1. h-boron nitride, boron vacancy paired with a silicon substitutional on boron, at the measured lattice, charge -1, spin 1/2, about C1 symmetry, nucleus: N with 2 B at 1.39 Å, 2.61 Å from the atom with the most spin: DD-PBE0 on HSE06 geometries ¹⁴N isotropic hyperfine coupling constant 70.3 MHz, ¹⁴N anisotropic hyperfine constant b (A∥ = a + 2b) 12.6 MHz, ¹⁴N quadrupole coupling constant e²qQ/h 1.15 MHz, net spin within the atom's Voronoi cell 0.253 electrons
2. aluminum nitride (AlN), magnesium substitutional on aluminum paired with a germanium substitutional on aluminum, charge +1, spin 1/2, about Cs symmetry, nucleus: Al with 4 N at 1.87 to 1.91 Å, 1.91 Å from the atom with the most spin: HSE06 aluminum-27 nuclear quadrupole coupling eQV_zz/h 5.66 MHz, η 0.17, net spin within the atom's Voronoi cell -0.003 electrons, atomic s spin population ρ_s (PAW sphere) -0.003 electrons, PAW-sphere p spin population of the atom -0.005 electrons, atomic d spin population ρ_d (PAW sphere) 0.004 electrons
3. monoclinic HfO2 (space group P21/c), Zr on Hf's site next to interstitial Cu, charge +2, spin 1/2, about C1 symmetry, nucleus: O with 1 Cu at 1.90 Å and 3 Hf at 2.14 to 2.20 Å, 1.9 Å from the atom with the most spin, the lower in isotropic coupling's size of 2 such: PBEsol on HSE06 geometries isotropic hyperfine interaction with the oxygen-17 nucleus -26.1 MHz, anisotropic ¹⁷O hyperfine coupling constant b (A∥ = a + 2b) -18.9 MHz, ¹⁷O quadrupole coupling constant -3.68 MHz, net spin within the atom's Voronoi cell 0.112 electrons
4. a-InGaZnO (In:Ga:Zn = 10:1:1), O atom (of a hydroxyl; neighbours In at 2.16 Å (which has 6 O), In at 2.22 Å (5 O), In at 2.46 Å (6 O); H at 0.970 Å; 0.97 Å from the defect) at interstitial H (charge +1; as a hydroxyl; nearest metals In at 2.5 Å, In at 2.6 Å, In at 2.6 Å, In at 2.8 Å and In at 3.1 Å): HSE06 ΔSCF on r²SCAN geometries (remark: a learned potential made the glass; includes a lasting rearrangement of the glass; without the cell's charged background, about 0.2 eV higher per unit of positive charge) ΔE_B(O 1s) with respect to the pristine-film O average 1.59 eV
5. amorphous InZnO_x (In/Zn = 5/1), In atom (with a share of the trapped electrons; neighbours O at 2.09, 2.17, 2.17 and 2.17 Å; nearest metal In at 2.87 Å; 2.67 Å from the defect) at interstitial H (charge -1; as a hydroxyl; nearest metals Zn at 2.5 Å, Zn at 2.6 Å, In at 2.7 Å, In at 2.7 Å and In at 2.8 Å): LAK on r²SCAN geometries (remark: such values missed their lab check, which had only other elements; a learned potential made the glass; it may ionize in a larger cell; metals trap two of the electrons, and in HSE06 such forms are almost never as stable as charge +1) ¹¹⁵In quadrupole coupling C_Q (eQV_zz/h) 129 MHz, quadrupole asymmetry parameter η 0.89
6. 4H-SiC (space group P63mc), F on C's site next to a vacancy of Si, 4H polytype, charge -3, on the Si site with 4 C at 1.88 to 1.89 Å and the C site with 4 Si at 1.88 to 1.90 Å, atom: Si with 1 F at 1.62 Å and 3 C at 1.83 to 1.88 Å, 1.6 Å from the defect: r²SCAN ΔSCF (remark: such values missed their lab check; the frozen core may make Si's shifts 10 to 20% too large) Si 2p core-level shift relative to the same site in the perfect crystal -0.22 eV, Si 2p binding energy minus its site-averaged value in the defect-free lattice -0.24 eV, initial-state component of the silicon 2p XPS chemical shift, referenced to the same crystallographic site in the defect-free host -0.39 eV, final-state relaxation contribution to the Si 2p BE shift from the perfect-lattice value at the same site 0.17 eV
7. silicon (Si) (space group No. 227), Se_Si at the extrinsic Frank partial, Burgers vector 1/3⟨111⟩, line along ⟨110⟩, fault plane (111), core structure: 5/7 ring, with every atom fourfold, one defect per 15.4 Å of line: r2SCAN (remark: this method missed its lab check) dislocation binding energy for a Fermi level 0.16 eV above the valence band maximum, positive if attractive 1.03 eV, dislocation binding energy for a Fermi level 0.42 eV above the valence band maximum, positive if attractive 1.36 eV
8. Fe at the Mo/TiN coincidence phase boundary, (110) plane of Mo against the Ti-terminated (111) plane of TiN, on the most strongly compressed Mo site, 0.98 nm²/solute, 14:13 matched surface cells, rotated 0.8°, TiN strained by 0.2%/-2.7%: r2SCAN (remark: not checked against measurements; an idealized interface, with no sites tried inside the TiN) solute segregation energy, referenced to a substitutional site in bulk Mo (negative values favour segregation) 0.12 eV
9. HZO (HfZrO₄) (space group No. 7), tantalum substitutional on hafnium paired with a magnesium substitutional on hafnium, polar orthorhombic phase, Hf and Zr in alternate (001) planes, charge -2, spin 1/2, about C1 symmetry, nucleus: O with 1 Ta at 2.01 Å and 2 Zr at 2.07 to 2.15 Å, 2.01 Å from the atom with the most spin: r²SCAN on HSE06 geometries (remark: the sign means little, as η is near 1) ¹⁷O quadrupole coupling constant 1.18 MHz
10. clean Mo(110), band of the symmetric C-H stretch of CH3 bonded to three Mo (one mode per cell) at the reacting site before the step Me* + H* → CH4 (earlier: CH4 dissociates at a bond to H), cell area 1.1 nm²: PBEsol average length of the stretching bonds 1.136 Å
11. Ta-decorated Σ9 [11̄0] (221) symmetrical tilt GB in CsCl-type NiAl (Ta on Ni sites), 1.35 solutes per nm² of boundary: r²SCAN + Landauer transport (remark: this method missed its lab check on pure metals' clean boundaries; a lower structure may exist; may not be converged) additional specific resistance due to the solute 0.060 fΩ m², Sharvin-corrected specific resistance 1.17 fΩ m², mean probability of electron backscattering at the interface 55.4 %, Landauer–Büttiker conductance per unit area 0.4727 ×10¹⁵ S/m²
12. disilicon dinitride oxide (Si₂N₂O) (space group No. 36), diffusion of interstitial helium, path: the lowest for long-range travel along one line, charge 0: r2SCAN (remark: not checked against measurements) barrier height for migration 0.23 eV, activation volume for migration (positive when the barrier increases with pressure) 1.2 Å3, dE_m/dε for in-plane biaxial strain, (001) plane (ε > 0 in tension) -18 meV/%, strain derivative of the migration barrier for uniaxial stress along [100] (tensile strain positive) 6 meV/%